Computed values

[r²SCAN+rVV10] W (110), bare, reaction HfCp(NMe2)3 → C11H22HfN3* + H* (by C-H scission; HfCp(NMe2)3 = (cyclopentadienyl)tris(dimethylamido)hafnium) at a full inhibitor layer of CF3COOH (bound by CF3COOH → C2OF3* + O* + ½ H2; 3.4 per nm²), less one molecule per cell,, 1.48 nm² of surface per supercell: atoms-in-molecules (AIM) charge of the reacting W atom at the transition state = 0.46 e, atoms-in-molecules (AIM) charge of the reacting C atom at the transition state = 0.51 e, atoms-in-molecules (AIM) charge of the reacting H atom at the transition state = -0.23 e